* InP [F-43m], Bi on P's site at the In core of the 30° Shockley partial, Burgers vector 1/6⟨112⟩, line along ⟨110⟩, glide plane (111), core structure: glide set, with its core atoms paired along the line, one defect per 16.7 Å of line: r2SCAN distance from Bi to its nearest atom (in the bulk, charge 0) 2.80 Å, Löwdin charge of Bi (in the bulk, charge 0) -0.04 e, relaxation volume (in the bulk, charge 0) 20.3 Å³
* cubic metallic rhodium [Fm-3m], Bi_Rh at the 1/2⟨110⟩ edge dislocation, Burgers vector 1/2⟨110⟩, line along ⟨112⟩, glide plane (111), one defect per 9.3 Å of line: PBEsol distance from Bi to its nearest atom (in the bulk) 2.74 Å, Löwdin charge of Bi (in the bulk) 0.09 e